Calculated properties

Li2CaZrAs4 [P4mm], neutral arsenic antisite on the lithium site, 32-atom supercell, elemental reference states | DFT-PBEsol | formation energy 1.36 eV
Ba2PtZn3Ga4 [P-4m2], neutral gallium vacancy (site 2 of 3), 30-atom supercell, elemental reference states | hybrid DFT (HSE06) (remark: doubtful: it includes the strain energy of another functional's geometry) | formation energy 0.88 eV
Rb2VF4 [I4/mmm], neutral rubidium vacancy, 28-atom supercell, elemental reference states | DFT-PBEsol | formation energy 1.03 eV
Ni3Sb [Pm-3n], neutral interstitial oxygen, 32-atom supercell, Sb-rich conditions | hybrid DFT (HSE06) (remark: doubtful: it includes the strain energy of another functional's geometry) | formation energy -0.30 eV
Y4MnGe8 [Pmm2], neutral yttrium vacancy (site 3 of 4), 26-atom supercell, elemental reference states | PET-OMat-S (machine-learned potential) | formation energy 3.84 eV
MgPt4PdSb [P4/mmm], neutral palladium antisite on the magnesium site, 28-atom supercell, elemental reference states | PET-OMAD-S (machine-learned potential) | formation energy 2.36 eV
Nb4MoGe3 [C2/c], neutral germanium antisite on the molybdenum site, 32-atom supercell, elemental reference states | PET-OMat-S (machine-learned potential) | formation energy 1.16 eV
Ba8RhPtAg2 [P2/m], neutral silver vacancy, 24-atom supercell, elemental reference states | vdW-DF-C09 (remark: doubtful: it includes the strain energy of another functional's geometry) | formation energy 0.51 eV
NiSe2 (nickel diselenide), neutral nickel antisite on the selenium site in a sheet, 36-atom supercell, Se-rich conditions | DFT (LDA) (remark: doubtful: it includes the strain energy of another functional's geometry) | formation energy 2.16 eV
Mg2ZrTiN4 [P2/m], neutral titanium vacancy, 48-atom supercell, elemental reference states | DFT (r2SCAN) | formation energy 11.10 eV
Zr6IrTe2 [P31m], neutral Te vacancy, 27-atom cell, from the pure elements | DFT (r2SCAN) | formation energy 4.36 eV
Ba5Pt2In [Fmmm], neutral indium vacancy, 32-atom supercell, elemental reference states | hybrid DFT (HSE06) (remark: doubtful: it includes the strain energy of another functional's geometry) | formation energy 1.41 eV